crystal	space group	system	theory	remark	result
Nb2MoCu	#123	-	OFR2	-	electronic DOS in a window of about ±0.2 eV centered on the Fermi energy 0.819 states/eV per atom; avg. Fermi velocity vF 3.403 10⁵ m/s
AuGaSeTe	P-6m2	-	BEEF-vdW	-	V/N 31.7 A^3/atom
La2Pt8NiPd	#194	-	HSE	doubtful: it includes the strain energy of another functional's geometry	E_form -0.80 eV per atom
Pt3PdTe8	#166	at the lattice parameters of Pt3PdSe8	r2SCAN+D3(BJ)	-	electronic DOS in a window of about ±0.4 eV centered on the Fermi energy 0.411 states/eV per atom
Na2ThSb2	P-3m1	+1.5% shear strain between [1-100] and [11-20]	SOGGA11	doubtful	me* 0.43 m0
Mg4CdZnS6	#10	pressurized to 8 GPa	optB88-vdW	-	me* 0.31 m0
TiFeN	#129	up-up-down-down magnetic structure	GGA-PBEsol	-	mean nearest-neighbour distance 1.976 Å
VSnTeS2Se	#8	-	r2SCAN+rVV10	-	magnetization M 0.22 μB/atom